First-principles data

Sc4In2AlN7 (#8)
functional: DFT (LDA)
calculated maximum bandgap in the neighbourhood of the Fermi energy: 1.108 eV
calculated electronic gap between occupied and empty levels: 1.108 eV

RbKC2 (Pnma), (010) surface, 5.7 Å film
functional: hybrid DFT (HSE06)
surface energy: 0.24 J/m²